Simulation summary

compound, space group, theory, remark, ΔHf [eV atom⁻¹]
hexagonal VIr3, "P63/mmc, no. 194", OFR2, doubtful: it includes the strain energy of another functional's geometry, -0.53
VTe5, Cmcm, HSE06+D3(BJ), doubtful: it includes the strain energy of another functional's geometry, -0.20
CsThS2F, P21/m, SCAN, doubtful: it includes the strain energy of another functional's geometry, -2.63
rhombohedral YFeGe2, "R-3m, no. 166", r2SCAN meta-GGA, not the ground state; doubtful, -0.44
tetragonal CaAl2Te4, "P4/nbm, no. 125", PET-OMat-S (machine-learned potential), -, -0.78
rhombohedral Pd2NiGe4, "R-3m, no. 166", r2SCAN meta-GGA, -, -0.20
Hf4Mn, I4/m, vdW-DF-cx, doubtful: it includes the strain energy of another functional's geometry, -0.06
hexagonal TiAuAl, "P-6m2, no. 187", MS-B86bl, doubtful: it includes the strain energy of another functional's geometry, -0.56
filled skutterudite YFe4P12, -, BEEF-vdW, -, -0.54
La4Y4SnGe3O2, Amm2, SevenNet-0 (machine-learned potential), -, -1.48
triclinic C7NH3S, "P1, no. 1", PBEsol+D3(BJ), doubtful: it includes the strain energy of another functional's geometry, 0.06
Sc3BiS6, P21/m, HSE06 hybrid DFT, -, -1.68